Computed values

amorphous HfO2 with 6.7 OH per nm², HfCl4 adsorbed on a full inhibitor layer of octylphosphonic acid (bound by OctPO3H2 + OH* → PC8H17O3* + H* + H2O; 5.0 per nm²), less one molecule per cell,, 1.19 nm² cell; r2SCAN+rVV10 (remark: one patch of a glass that a learned potential made; the reference layer relaxed to a lower form); shortest distance from the molecule's Cl to the surface's H: 2.42 Å; shortest distance from the molecule's Hf to an inhibitor's O: 2.11 Å; height of the precursor's Hf above the undisturbed layer's top heavy atom: -8.8 Å; net Bader charge of the adsorbed molecule: -0.08 e
TiN(111) capped by 1 ML O in the next-layer N positions, with one in three O bearing H, WCl5 adsorbed, slab cell with a surface area of 0.93 nm²; r2SCAN+rVV10 (remark: crowded by its periodic images; includes a surface proton's move; the adsorbed molecule is an ion); shortest distance from the molecule's Cl to the surface's H: 1.94 Å; elongation of the molecule's most stretched W-Cl bond on adsorption: 4 %; net Bader charge of the adsorbed molecule: -0.59 e